Computed values

WNbGeSi$_{3}$ [P4/mmm] by PBEsol → elastic constant C$_{33}$ 438.5 GPa, elastic constant C$_{44}$ 196.3 GPa, Poisson's ratio (Hill) 0.179, longitudinal wave velocity of the polycrystalline aggregate 7.002 km s⁻¹, v$_{t}$ (polycrystal) 4.379 km s⁻¹, θ$_{D}$^el 592.5 K
In$_{2}$Ga$_{2}$PAs$_{3}$ [R3m] by PBEsol → lowest q = 0 optical phonon frequency ν$_{opt}$ (minus sign if imaginary) 37.46 1/cm, average lattice thermal conductivity at 300 K 14.90 W m-1 K-1, phonon thermal conductivity perpendicular to the c-axis at 300 K 15.94 W m-1 K-1, κ$_{l}$,avg (300 K, no isotope scattering) 14.99 W m-1 K-1
AgNaSn$_{2}$Cl$_{6}$ [R3] by HSE06 → computed band-gap energy 4.30 eV
Al3B2As5 [Imm2] by PBEsol → computed min. direct gap 0.679 eV
HgZnSe2 [Pmc21], on the lattice of HgCdSe2 by HSE06 → computed band-gap energy 0.64 eV
GeSSe [P3m1], on the lattice of HfSSe by r2SCAN+D3(BJ) → computed min. direct gap 0.690 eV
NaBHfO4 [I-4], on the lattice of NaBTiO4 by HSE06 → computed min. direct gap 6.400 eV
PtS [P42/mmc], -3% biaxial strain in the (100) plane by PBEsol → energy relative to the unstrained structure 34.98 meV atom⁻¹, mean biaxial stress (tension positive) -10.33 GPa
BaPdTe$_{2}$ [I$\bar{4}$m2] by PBEsol (remark: without LO-TO splitting) → highest Γ-point phonon frequency 186 1/cm
HSbS$_{2}$ [C2/m] by LDA (remark: doubtful: it includes the strain energy of another functional's geometry) → formation energy from the elements -0.27 eV per atom
Co$_{8}$SnGe [C2/m] by BEEF-vdW → volume per atom 13.6 Å^3/atom
beta-Ga$_{2}$Se$_{3}$ [Cc], +0.8% biaxial strain in the (001) plane by PET-OMAD-S+D3(BJ) (machine-learned potential) → energy relative to the unstrained structure 0.799 meV atom⁻¹, mean biaxial stress (tension positive) 0.692 GPa